Computed values

We ran DFT-HSE06 on a neutral Ni vacancy defect in nickel(II) aluminate (space group Fddd) (28-atom cell) and found that its net spin moment of the cell is 8 μB and its largest spin moment on one atom is 2.019 μB. We ran DFT-PBE on a neutral La vacancy defect (site 5 of 5) in La5YO9 (space group P3m1) (45-atom cell) and found that its net spin moment of the cell is 3 μB and its largest spin moment on one atom is 0.256 μB. We ran DFT-PBE on a neutral V-on-Si antisite in VCoSi (space group F-43m) (24-atom cell) (remark: doubtful: the moment doesn't fit the electron count, so bands are partly filled on this k-mesh) and found that its net spin moment of the cell is 0.719 μB and its largest spin moment on one atom is 0.293 μB. We ran DFT-r2SCAN on a neutral Ge vacancy in Ge3Si3N8 (space group P-6) (42-atom cell) and found that its net spin moment of the cell is 4 μB and its largest spin moment on one atom is 0.674 μB. When In substituting for Zn in Zn2GaAl3O8 (space group R-3m) (1 in 4) is calculated with PBE+D3(BJ) (remark: doubtful), the net spin moment of the cell is 0.119 μB and the largest spin moment on one atom is 0.093 μB. When a neutral W vacancy defect in ReO3-type tungstia (32-atom cell) is calculated with DFT-r2SCAN, the net spin moment of the cell is 6 μB and the largest spin moment on one atom is 0.771 μB. We ran DFT-PBE on Pb replacing Al in wurtzite aluminium nitride (space group P63mc) (under -1.5% of biaxial strain in the (0001) plane, 1 in 18) and found that its net spin moment of the cell is 0.998 μB and its largest spin moment on one atom is 0.196 μB. We ran revPBE+D3(BJ) on P substituting for Se in Al2SeS (space group P-6m2) (12.5% P) (remark: doubtful) and found that its net spin moment of the cell is 0.923 μB. We ran DFT (LDA) on S replacing I (site 2 of 3) in a sheet of ordered MgI0.75Br1.25 (16.7% S) and found that its net spin moment of the cell is 1 μB and its largest spin moment on one atom is 0.373 μB. When vanadium replacing Mo (site 2 of 2) in W2Mo2SSe7 (space group Cm) (12.5% V) is calculated with PBE+D3(BJ) (remark: doubtful), the net spin moment of the cell is 0.163 μB and the largest spin moment on one atom is 0.038 μB. We ran DFT-r2SCAN on a neutral Ti vacancy defect (site 2 of 2) in HfNbTi2O8 (space group Cmm2) (24-atom cell) and found that its net spin moment of the cell is 0.815 μB and its largest spin moment on one atom is 0.303 μB. We ran DFT-r2SCAN on a neutral F vacancy defect (site 6 of 8) in Li4Co3OF8 (space group Cm) (48-atom cell) and found that its net spin moment of the cell is 26 μB and its largest spin moment on one atom is 2.618 μB. We ran SCAN on a neutral As vacancy defect in chalcopyrite zinc silicon diarsenide (32-atom cell) and found that its net spin moment of the cell is 0.970 μB and its largest spin moment on one atom is 0.117 μB. When Se replacing Cl (next to 2 K and 4 Na) in ordered Na0.5K0.5Cl (space group P4/mmm) (1 in 16) is calculated with DFT-PBE, the net spin moment of the cell is 0.998 μB and the largest spin moment on one atom is 0.511 μB. When Ca replacing Na in Cs2NaInF6 (space group Fm-3m) (1 in 4) is calculated with r2SCAN+rVV10 (remark: doubtful), the net spin moment of the cell is 0.407 μB and the largest spin moment on one atom is 0.049 μB. When a neutral N vacancy defect (site 4 of 4) in GeSi2N4 (space group P21/m) (28-atom cell) is calculated with SCAN (remark: doubtful), the net spin moment of the cell is 0.500 μB and the largest spin moment on one atom is 0.109 μB.